Calculated properties

- CuInSb (P21/m): DFT-PBEsol mean Sb-site bond distance (CN = 5) 2.798 angstrom
- tetragonal Ag4OSe (P4mm, tetragonal): MACE-MPA-0 (machine-learned potential) lowest zone-center optical phonon frequency (negative if imaginary) 25.63 cm-1
- tetragonal Mn2OSe (I-42d, tetragonal): PBEsol+SOC (remark: not the ground state) total magnetic moment per atom 2.48 μB/atom
- rhombohedral RhNaBr6 (R-3, rhombohedral): rMS-RPBEl formation energy -0.40 eV per atom
- tetragonal Zn2CaSSe2 (I-4m2, tetragonal): mBEEF effective mass of electrons 0.23 m₀
- monoclinic MoWGe4 (C2/m, monoclinic): DFT-PBEsol formation energy -0.14 eV per atom
- orthorhombic CuPdPtCr (F222, orthorhombic): DFT-r2SCAN unit cell dimension a 5.544 angstrom, unit-cell edge length b 5.549 angstrom, c-axis length 7.223 angstrom, mass density 12.46 g/cm^3, average nearest-neighbour interatomic distance 2.666 angstrom, avg. distance from Cr to its 12 NNs 2.702 angstrom
- tetragonal SnCaBeSiP4 (I-4, tetragonal): DFT (LDA) effective mass of electrons 0.31 m₀
- triclinic AlGaMgSeSTe2 (P1, triclinic): DFT-r2SCAN static dielectric constant 8.8
- Ru2AuAl3 (P4/mmm): DFT-r2SCAN mass density 9.466 g/cm^3, average nearest-neighbour interatomic distance 2.575 angstrom, unit cell dimension a 3.076 angstrom, c-axis length 8.900 angstrom, mean Au-site bond distance (CN = 14) 2.879 angstrom
- L1₂-ordered AgPd3, (001)-plane biaxial strain: -0.75%: DFT-PBEsol lowest zone-center optical phonon frequency (negative if imaginary) 145.2 cm-1
- orthorhombic Zr2CaSrO6 (Imm2, orthorhombic): rSCAN calculated lowest direct band-gap energy E_dir 4.324 eV